Crystal; Symmetry; Functional; Result
CoFeO(PO4); Pnma; r2SCAN+U shifted to the HSE06 gap; "n (E ∥ a, λ = 589 nm) 2.12; refractive index n_b at 589 nm 1.91; n (E ∥ c, λ = 589 nm) 1.96"
Sr6Bi2SbN; P21/c; r2SCAN+rVV10 shifted to the HSE06 gap; "refractive index along c* at a wavelength of 589 nm 3.86; refractive index n_b at 589 nm 3.90; n (E ∥ a, λ = 589 nm) 4.00"
Rb3Mg2NpSe6; C2/m; r2SCAN+rVV10 shifted to the HSE06 gap; "n(589 nm) nearly ⊥ ab 2.50; n(589 nm) at 4° from the a axis 2.83; refractive index n_b at 589 nm 3.17"
K5TcO6; C2/m; r2SCAN shifted to the HSE06 gap; "refractive index n_b at 589 nm 2.20; n(589 nm) at 16° from the a axis 2.21; n at 589 nm along the indicatrix axis 36° from the crystallographic c axis 2.24"
C15H11BrO3S; P-1; r2SCAN+rVV10 shifted to the HSE06 gap; "n(589 nm) at 20° from the a axis 1.74; n at 589 nm along the indicatrix axis 17° from the crystallographic c axis 1.94; refractive index at 589 nm in a direction 34° from the b axis 2.03"
AcAlOsO6; P312; r2SCAN shifted to the HSE06 gap; "n_⊥c (λ = 589 nm) 2.09; n (E ∥ c, λ = 589 nm) 1.66"
BaMgNiF7; P2_1/c; r2SCAN+U shifted to the HSE06 gap; "n(589 nm) at 11° from the a axis 1.57; refractive index n_b at 589 nm 1.61; n at 589 nm along the indicatrix axis 15° from the crystallographic c axis 1.67"
CuRhF5; C2/c; r2SCAN+rVV10 shifted to the HSE06 gap; "refractive index n_b at 589 nm 1.64; n(589 nm) at 29° from the a axis 1.74; n at 589 nm along the indicatrix axis 44° from the crystallographic c axis 1.87"